Q: What does scalar-relativistic ωB97M-V give for a neutral H atom interacting with a neutral Cs atom in vacuum (ΔE = E_pair − ΣE_atom, lowest electronic state identified) (remark: not checked against measurements)?
A: The pair potential V(r) at r = 0.6 Å is 91.13 eV, the pair potential V(r) at r = 0.7 Å is 58.16 eV, the pair potential V(r) at r = 0.8 Å is 37.72 eV, the pair potential V(r) at r = 0.9 Å is 24.95 eV, the pair potential V(r) at r = 1 Å is 16.91 eV and the pair potential V(r) at r = 1.1 Å is 11.69 eV.

Task: estimate the r2SCAN-D4/SMD//B3LYP-D4 result for the aqueous cleavage of the Si-O bond of Si(OH)2-O in the ring Si(OH)2O(Si(OH)2O)3 (a cluster model of SiO2) by OH⁻ (with 3 extra explicit water molecules and 1 M etchant, via an associative route) (remark: this method missed its lab check; the change with temperature is unreliable).
Answer: log10 of the per-bond transition state theory rate in s⁻¹ at 80 °C in 1 M etchant 4.4

Q: What does r2SCAN + spin-orbit coupling give for NbRuB (Pmma) (r2SCAN-optimized geometry with lattice parameters b < c < a)?
A: The Fermi velocity averaged over the Fermi surface is 3.29 ×10⁵ m/s.

Task: estimate the a collision-limit estimate on ωB97M-V//PBE0-D3(BJ) result for the gas-phase reaction [Pb(OMe)2]2 → 2 Pb(OMe)2 (remark: not checked against measurements).
Answer: log10 of the upper-bound first-order rate constant (s⁻¹) in the high-pressure limit at 200 °C -0.1, log10 of the upper-bound first-order rate constant (s⁻¹) in the high-pressure limit at 300 °C 3.3 and log10 of the upper-bound first-order rate constant (s⁻¹) in the high-pressure limit at 400 °C 5.7

Task: estimate the DFT-r2SCAN result for polar orthorhombic (Pca21) HfO2 with Al on 12.5% of the cation sites and compensating vacancies on 3.12% of the O sites, with the dopants filling adjacent cation planes in turn, normal to the polar phase's a axis (stress-free, Hf28Al4O62 cell, single domain, axis 1 the long one and 3 along the polarization as counted from fluorite) (remark: not checked against measurements; the polar phase is strongly distorted).
Answer: effective piezoelectric coefficient d33,f of a clamped film along c -5.75 pm/V

Q: What does optB88-vdW//rev-vdW-DF2 give for *MoF2 → *MoF + *F on Mo(110) predosed with nitrogen to 8.0 atoms nm⁻² (supercell area of 1.12 nm²) (remark: this method puts whole depositions too far uphill; the surface itself rearranges)?
A: The reaction energy at infinite separation of the adsorbed species is 0.27 eV.

Q: What does RPBE ΔSCF on r2SCAN+rVV10 geometries give for an F atom (bonded to W, and to Al of the surface; F-W 2.05 Å, F-surface Al 1.89 Å; one of 2 alike) of intact adsorbed WF6 on bare RuAl(110) surface (θ = 1.00 nm⁻²) (remark: not checked against measurements; partly dissociated, with a bond stretched by over 18%; at best metastable, as a reacted form is lower)?
A: The F 1s core-electron binding energy shift (ΔCEBE) relative to F bound to W in an isolated WF6 molecule once the adsorbate-free substrate's work function is added is -3.56 eV.

Task: estimate the rev-vdW-DF2 result for subsurface O_i in MoSi2(112) (tetragonal, Si termination) (1.2 O atoms/nm², lowest-energy site within 2.15 Å below the surface) (remark: this method missed its lab check on pure metals).
Answer: reaction energy for H2O(g) → O(absorbed) + H2(g) (negative if exothermic) 1.55 eV and energy relative to adsorbed O 2.47 eV

Q: What does DFT-r2SCAN give for an O atom (neighbours Ga at 1.86 Å (which has 4 O), Ga at 1.91 Å (4 O), Zn at 2.05 Å (4 O), Zn at 2.05 Å (4 O); 3.43 Å from the defect) at an O vacancy (charge +2; the missing O was bonded to 1 Ga and 2 Zn; nearest metals Zn at 2.5 Å, Zn at 2.5 Å, Ga at 2.9 Å, Ga at 3.1 Å and Ga at 3.4 Å) in Ga-Zn-O in the amorphous phase (Ga:Zn at. ratio 1:2) (remark: such values missed their lab check; a learned potential made the glass; includes a lasting rearrangement of the glass)?
A: The ¹⁷O quadrupolar coupling constant C_Q is -2.57 MHz and the electric field gradient asymmetry parameter is 0.36.

Task: estimate the DFT-r2SCAN result for Sc-site S at the Σ11 (113) symmetric grain boundary ([1-10] tilt axis) of L12-type Al3Sc (most stable site, solute coverage of 1 atom per 1.11 nm²).
Answer: solute-to-nearest-Al distance for the S solute 2.32 Å, solute-to-nearest-Sc distance for the S solute 2.44 Å, Bader charge on the S solute atom -1.81 e and site volume of the S solute from Voronoi tessellation 17.7 Å3

Q: What does r2SCAN+rVV10 give for ZrCp(NMe2)3 adsorbed on bare amorphous InGaZnO4 (molecular adsorption, coverage 0.86 nm⁻²) (remark: one small patch, and a learned potential made the glass; at best metastable, as a reacted form is lower in r2SCAN+rVV10)?
A: The Bader charge on the adsorbate (net, positive for electron loss) is 0.26 e and the adsorption-induced vacuum level shift is -1.33 eV.

Task: estimate the r2SCAN+rVV10 result for the etch step CH3Cl(g) → CH3 (on 1 Si) + Cl (on 1 Si) (CH3Cl breaking its C-Cl bond) on uncovered (010) face of NiSi in the Pnma axis convention where b is the smallest lattice constant (1.13 nm² supercell) (remark: a structure isn't fully relaxed; the surface is metastable, as it has a lower form).
Answer: zero-point vibrational energy correction to the barrier from the adsorbed state -0.08 eV and zero-point correction to the apparent activation barrier, measured from the separated reactants -0.05 eV

Q: What does harmonic transition-state theory on rev-vdW-DF2 give for the reaction AlH(N(CH3)3)* → AlH* + N(CH3)3* on Ru(0001) (remark: this method missed its lab check on barriers)?
A: The decadic logarithm of the forward rate coefficient in s⁻¹ at 200 °C is 0.8, the decadic logarithm of the forward rate coefficient in s⁻¹ at 300 °C is 3.0, the decadic logarithm of the forward rate coefficient in s⁻¹ at 400 °C is 4.6 and the lg(k_rev/s⁻¹) at 300 °C, site-normalised, unit coverages is 6.9.

Task: estimate the r2SCAN on r2SCAN+rVV10 geometries result for reacted atomic S (turned into H2NS (with NH2 from the slab, on Si)) on β-Si3N4(0001) (6.0 NH2/nm², 6.0 NH/nm²) (θ = 0.67 nm⁻²) (remark: other products may be lower).
Answer: change in the vacuum energy level from the adsorbate-free to the adsorbate-covered surface -0.01 eV

Q: What does rev-vdW-DF2 on r2SCAN+rVV10 geometries give for the reaction Al-N + HBr → Al-Br + H-N of one molecule with one Al-N bond in a-AlN (one typical site: 1.9 Å bond, attacked Al with 4 N neighbors, leaving N with 4 Al neighbors, angles to the bond 112°, 116° and 121°) (remark: the same calculation in r2SCAN+rVV10 missed its lab check on reaction energies; a learned potential made the glass; other bonds change too; the search is unsure in glasses with a metal; the molecule falls apart with no barrier; the attacked bond doesn't fully break)?
A: The ΔE_rxn (vs. free molecule + empty glass, negative = favourable) is 3.63 eV.

Task: estimate the r2SCAN+rVV10 result for wurtzite-structure AlN containing 6.25 at.% zinc and 2.08 at.% molybdenum relative to total cations (stress-free, Al44Zn3MoN48 SQS supercell, one configuration, monodomain) (remark: this method missed its lab check).
Answer: d33 5.8 pm/V, d31 -2.3 pm/V, d15 -2.6 pm/V and effective piezoelectric coefficient d33,f of a clamped film along c 4.41 pm/V

Q: What does r2SCAN+rVV10 give for a slab model of the tetragonal Hf0.5Zr0.5O2 (100) surface (P42/nmc, free-standing, 8 cation layers) (Miller indices referred to a 3.6 × 3.6 × 5.2 Å cell, alternating Hf and Zr planes, under +3% biaxial strain, clean surfaces) (remark: not checked against measurements)?
A: The bulk in-plane stress parallel to the 5.34 Å cell axis at the film's strain (negative if compressive) is 5.04 GPa, the bulk stress σ_yy at the same strain (y in-plane and perpendicular to the 5.34 Å cell edge, tension positive) is 4.50 GPa and the magnitude of the in-plane shear stress along the 5.34 Å cell edge in the bulk crystal at the same strain is 0.03 GPa.

Q: What does DFT-PBEsol give for the (42-61) twin grain boundary in WC-structured WC (remark: not checked against measurements; a lower structure may exist; may not be converged)?
A: The separation work is 4.40 J m⁻².

Q: What does DFT-r2SCAN give for an In dangling bond (backed by two P and one O) with added H near the interface of Al2O3 on In-terminated InP(001) (InP side, 0.4 Å from interface 1, i.e. the upper (001) face of InP with cation termination meeting Al2O3) (remark: one site in one model; includes a wider rearrangement of the stack; a lower structure may be missing; not checked against measurements)?
A: The binding energy (positive if bound) relative to interstitial H 9.1 Å into the InP (Fermi level at the VBM of InP) is -0.09 eV and the binding energy (positive if bound) relative to interstitial H 9.1 Å into the InP (Fermi level at mid-gap of InP) is 0.91 eV.

Task: estimate the DFT-r2SCAN result for an O atom (bonded to 1 In and 2 Zn; to 1 In and 3 Zn without the defect; 3.70 Å from the defect) at interstitial H (charge -1; as a hydroxyl; nearest metals Zn at 2.7 Å, In at 2.7 Å, In at 2.8 Å, Zn at 2.8 Å and In at 3.0 Å) in amorphous In-Zn oxide (In:Zn = 1:1) (remark: such values missed their lab check; a learned potential made the glass; it may ionize in a larger cell; metals trap two of the electrons, and in HSE06 such forms are almost never as stable as charge +1; includes a lasting rearrangement of the glass).
Answer: ¹⁷O quadrupolar coupling constant C_Q 3.58 MHz and electric field gradient asymmetry parameter 0.05

Q: What does B2GP-PLYP-D3(BJ)//ωB97X-D3(BJ) give for the gas-phase dissociative electron attachment e⁻ + Te(tBu)F → Te(tBu)⁻ + F (remark: not checked against measurements)?
A: The thermochemical threshold at 0 K is 1.82 eV.

Q: What does scalar-relativistic r2SCAN give for a neutral Ti atom interacting with a neutral Rb atom in vacuum (interaction energy as a fraction of the bare internuclear repulsion, lowest state identified) (remark: not checked against measurements; r2SCAN's free Ti atom has a configuration that isn't the lowest in CCSD(T))?
A: The screening function χ at an internuclear separation of 1 Å is 0.0112, the screening function χ at an internuclear separation of 1.1 Å is 0.00824, the screening function χ at an internuclear separation of 1.2 Å is 0.00610, the screening function χ at an internuclear separation of 1.3 Å is 0.00450, the screening function χ at an internuclear separation of 1.4 Å is 0.00330 and the screening function χ at an internuclear separation of 1.5 Å is 0.00242.

Task: estimate the ωB97M-V//ωB97X-D3(BJ) result for gaseous SnMe3(NCO) (name: (isocyanato)trimethyltin).
Answer: N(2p) character of the hole left by vertical ionisation 37 %, C(2p) character of the hole left by vertical ionisation 32 %, O(2p) character of the hole left by vertical ionisation 22 %, Sn(5p) character of the hole left by vertical ionisation 4 % and r_rms of the orbital vacated on vertical ionisation 2.3 Å

Q: What does ωB97M-V//ωB97X-D3(BJ) give for dissociative ionization of gaseous GeF by electron impact to give Ge + F⁺ + 2 e⁻ (remark: not checked against measurements; an atom's spin-orbit lowering may be too small)?
A: The thermochemical threshold at 0 K is 22.71 eV.